Calculated properties

HSE predicts that a vacant Si site near the boundary between HfO2 and a Si(001) substrate (site coordinated to 4 Si in the Si layer, 1.7 Å below its upper (001) interface with HfO2 (interface 1)) (remark: one site in one model; the carrier is trapped on other atoms nearby) has a net spin moment (charge state -2) of 0.00 μB and a shortest distance across the vacancy, Si-Si (charge state -2) of 2.49 Å.

LAK + Landauer transport gives the Σ59 (553)[1-10] symmetric tilt grain boundary in rock-salt TaC (remark: the same calculation in r2SCAN missed its lab check on pure metals' clean boundaries) a specific resistance of 1.26 fΩ m², a mean electron reflection probability of 58.9 % and a Landauer conductance per area of 0.4658 ×10¹⁵ S/m².